DFT results

DFT-r2SCAN run on K4Mo2O6S2·3H2O (C2/c, No. 15) finished: largest phonon frequency in the Brillouin zone = 3564 cm^-1, maximum ωLO(Γ) = 3564 cm^-1, mean vibrational frequency = 648 cm^-1, Debye temperature ΘD based on the mean phonon frequency ⟨ω⟩ = 1243 K, width of the largest phonon bandgap = 1733 cm^-1, zero-point vibrational energy = 120.5 meV per atom
r2SCAN+U run on CaY3Mn4O12 (Pm, No. 6) (remark: may be too low, without LO-TO splitting) finished: largest phonon frequency in the Brillouin zone = 586 cm^-1
DFT-r2SCAN run on CsCN5 (P21/c, No. 14) finished: largest phonon frequency in the Brillouin zone = 1499 cm^-1, mean vibrational frequency = 632 cm^-1, Debye temperature ΘD based on the mean phonon frequency ⟨ω⟩ = 1213 K, width of the largest phonon bandgap = 174 cm^-1, zero-point vibrational energy = 117.6 meV per atom, specific heat at constant volume at 298 K = 0.444 J g⁻¹ K⁻¹
DFT-r2SCAN run on Na3BiMg2O6 (C2/m, No. 12) finished: largest phonon frequency in the Brillouin zone = 617 cm^-1, maximum ωLO(Γ) = 617 cm^-1, mean vibrational frequency = 324 cm^-1, Debye temperature ΘD based on the mean phonon frequency ⟨ω⟩ = 622 K, width of the largest phonon bandgap = 8 cm^-1, zero-point vibrational energy = 60.3 meV per atom
r2SCAN+rVV10 run on Ba2TiSe3S (Immm, No. 71) (remark: has imaginary modes; may be too low, without LO-TO splitting) finished: largest phonon frequency in the Brillouin zone = 386 cm^-1
r2SCAN+rVV10 run on (C4H8N10)Cl2·2H2O (P-1, No. 2) finished: largest phonon frequency in the Brillouin zone = 3559 cm^-1, maximum ωLO(Γ) = 3542 cm^-1, mean vibrational frequency = 1063 cm^-1, Debye temperature ΘD based on the mean phonon frequency ⟨ω⟩ = 2039 K, width of the largest phonon bandgap = 1151 cm^-1, zero-point vibrational energy = 197.6 meV per atom
DFT-r2SCAN run on Na3Ca3GaP4 (P63mc, No. 186) finished: largest phonon frequency in the Brillouin zone = 359 cm^-1, maximum ωLO(Γ) = 359 cm^-1, mean vibrational frequency = 185 cm^-1, Debye temperature ΘD based on the mean phonon frequency ⟨ω⟩ = 355 K, width of the largest phonon bandgap = 0 cm^-1, zero-point vibrational energy = 34.4 meV per atom
r2SCAN+U run on Mn3Fe2Ge3O12 (Ia-3d, No. 230) finished: largest phonon frequency in the Brillouin zone = 835 cm^-1, mean vibrational frequency = 359 cm^-1, Debye temperature ΘD based on the mean phonon frequency ⟨ω⟩ = 690 K, width of the largest phonon bandgap = 122 cm^-1, zero-point vibrational energy = 66.8 meV per atom, specific heat at constant volume at 298 K = 0.554 J g⁻¹ K⁻¹